reaction MoCp(CO)2(NO)* → MoCp(CO)(NO)* + CO* on Mo(110) precovered with 11.4 O per nm², lateral cell area: 1.75 nm²
functional: RPBE//rev-vdW-DF2
remark: the layer has a lower arrangement that the search missed; the barrier may be too high, as the path starts above the reactants' lowest state; the layer rearranges into a higher form than its reference, and a lower one may exist; the clean surface's cell may differ in width
energy of the transition state less that on the clean surface, both relative to the gas: 4.11 eV

the reaction HCOOH* → COOH* + H* on Ru(0001) precovered with 1.3 (EtCp) per nm², 1.59 nm² cell
functional: RPBE//rev-vdW-DF2
remark: the clean surface's cell may differ in width
energy of the transition state less that on the clean surface, both relative to the gas: 0.13 eV

reaction Al(N(CH3)3)* → Al* + N(CH3)3* on Rh(111) precovered with 9.9 AlCl per nm², lateral cell area: 1.01 nm²
functional: optB88-vdW//rev-vdW-DF2
remark: the same calculation in rev-vdW-DF2 missed its lab check on clean surfaces' barriers; the saddle has no imaginary mode on a rigid slab; the surface itself rearranges; the layer rearranges into a higher form than its reference, and a lower one may exist; it binds differently on the clean surface
energy of the transition state less that on the clean surface, both relative to the gas: 1.58 eV

reaction Ir(EtCp)(chd)* → Ir(chd)* + (EtCp)* on Ir(111) precovered with 1.2 (EtCp) per nm², 1.61 nm² cell, chd: 1,3-cyclohexadiene
functional: r²SCAN+rVV10//rev-vdW-DF2
remark: the same calculation in rev-vdW-DF2 missed its lab check on clean surfaces' barriers; DFT didn't follow the whole path; the saddle is mainly another motion than the bond's breaking; the clean surface's value is doubtful
energy of the transition state less that on the clean surface, both relative to the gas: 0.64 eV

reaction MoCl* → Mo* + Cl* on Si-terminated tetragonal MoSi2(112) precovered with 7.3 Si per nm², lateral cell area: 1.24 nm²
functional: rev-vdW-DF2
remark: this method missed its lab check on clean surfaces' barriers; the saddle has no imaginary mode on a rigid slab; the surface itself rearranges; the layer rearranges into a higher form than its reference, and a lower one may exist; the search may have missed a lower arrangement of the layer
energy of the transition state less that on the clean surface, both relative to the gas: -0.88 eV